Simulation summary

| Compound | Symmetry | Case | Method | Frequency of the lowest Γ-point optical mode (negative values denote imaginary frequencies) [cm^-1] |
|---|---|---|---|---|
| NbNi2 | Cmcm, orthorhombic | biaxially strained by +1.6% in the (001) plane | GGA-PBEsol | 83.59 |